Simulation summary

Compound; Space group; Case; measured; Functional; Remark; Result
t-zirconium(IV) oxide(100) surface; -; 7.2 Å film; ZrO2 (phase not stated): electron affinity 2.5 eV; PBE0@PBE; -; E_vac − E_CBM 1.36 eV
PbSnSTe(11-20) surface; R3m, #160; 4.3 Å film; -; PBE; -; E_vac − E_CBM 3.34 eV
γ′-Cu3Al; -; -; Cu3Al (phase not stated): formation enthalpy -16.8 kcal/mol (298 K); revPBE; doubtful: it includes the strain energy of another functional's geometry; E_form -0.18 eV/atom
FeB-type titanium monoboride(001) surface; -; 6.7 Å film; -; LDA; -; vacuum work function 3.90 eV
ordered AlAs0.5P0.25Sb0.25; Pm, #6; -; -; PBE; doubtful; static dielectric constant ε0 12.1
Cd4Hg4SSeTe6; Pmm2; -; -; AM05; -; calculated energy gap 0.00 eV
In3GaP4; Cm; neutral In vacancy (site 1 of 3), 32-atom cell; -; PBEsol; doubtful: the moment doesn't fit the electron count, so bands are partly filled on this k-mesh; "total spin moment ms of the cell 0.801 μB; maximum local spin moment 0.111 μB"
HInO2; Pmn21; neutral In vacancy, 32-atom cell; -; HSE06+D3(BJ); -; "calculated E_LUMO − E_HOMO 1.651 eV; total spin moment ms of the cell 3 μB; maximum local spin moment 0.630 μB"
Co2NiSi6(100) surface; I4/mmm, #139; 7.5 Å film; -; PBE; doubtful: it includes the strain energy of another functional's geometry; E_surf 1.55 J/m^2
AuCuSn8(010) surface; C222, #21; 5.9 Å film; -; RPBE; doubtful; average DOS within approximately ±0.2 eV of the Fermi level 0.443 states/eV per atom
GeSSe; P3m1; -; -; RPBE+D3; doubtful: the gap is so narrow that the bands may be crossed or inverted; calculated Eg^dir 0.775 eV
fcc iridium; Fm-3m, #225; neutral carbon in an interstitial position (C_i), 27-atom cell; -; PBEsol; -; average DOS within approximately ±0.4 eV of the Fermi level 0.898 states/eV per atom
ordered Zr0.75Ti0.25O2; Fmm2, #42; chlorine replacing oxygen (ClO) (3-fold site), 1 in 16; -; r2SCAN; -; "a-axis lattice constant 7.667 Å; b 7.034 Å; c-axis lattice parameter 10.98 Å; average of the 3 shortest interatomic distances from the doping site 2.589 Å; relative change in mean atomic volume 7.148 %"
GaAlN2; Cm; (010) surface, 4.8 Å film; -; PBE0@PBE; -; calculated energy gap 3.52 eV
NbPSe(100) surface; Immm, #71; 8.6 Å film; -; PET-OMat-S (machine-learned potential); -; E_surf 1.07 J/m^2
Si; Ia-3; (110) surface, 9.3 Å film, hydrogen-capped; -; WC; doubtful: it includes the strain energy of another functional's geometry; surface energy referenced to the bulk and molecular H2 0.168 J/m^2
ordered Mg0.5Zn0.5O(11-20) surface; P3m1, #156; 6.6 Å film; -; PBE; -; E_vac − E_CBM 3.62 eV
Ni2AuAg; C2/m; (010) surface, 5.5 Å film; -; EAM (force field); -; E_surf 1.32 J/m^2
GeSi5; P3m1; neutral Li interstitial, 24-atom cell, Ge-rich; -; PET-OMat-S (machine-learned potential); -; defect formation enthalpy ΔHf 0.25 eV
brookite titanium(IV) oxide(010) surface; -; 13.9 Å film; TiO2 (phase not stated): electron affinity 4.1 eV (from conduction band minimum versus vacuum); PBE; -; E_vac − E_CBM 5.46 eV
MgAg2(001) surface; Cmcm, #63; 4.8 Å film; -; PBE; doubtful: it includes the strain energy of another functional's geometry; E_surf 0.71 J/m^2
CuSe; P63/mmc; (10-10) surface, 6.7 Å film; -; PBE; -; E_surf 0.35 J/m^2
CrMnAs2(010) surface; Pmc21, #26; 18.2 Å film; -; PBEsol; -; "average nearest-neighbor distance ⟨dNN⟩ 2.351 Å; distance between the top and bottom atomic planes of the slab 17.22 Å; smallest interatomic separation 2.309 Å"
antifluorite dimagnesium stannide(111) surface; Fm-3m, #225; 11.8 Å film; -; r2SCAN; -; valence band maximum below the vacuum level 3.46 eV